{"compound": "clean (001) face of ZrO2 in the monoclinic phase", "system": "surface Zr atom (bonded to 4 O, and to Cl of the adsorbate; 0.5 Å below the adsorbate-free surface's top heavy atom) beside reacted MoO2Cl2 (split into ClMoO2 (on O and Zr) and Cl (on Zr)), surface coverage 0.93 nm⁻²", "method": "PBEsol ΔSCF on r²SCAN+rVV10 geometries", "remark": "its lab check passed, but had no case like this; the surface is metastable, as it has a lower form; its calibration, in a metal, may not carry over; other products may be lower; less sure for a transition metal in a compound", "Zr 3d5/2 binding energy (referenced to the vacuum level of the adsorbate-free surface, calibrated to one measured line) [eV]": 187.00}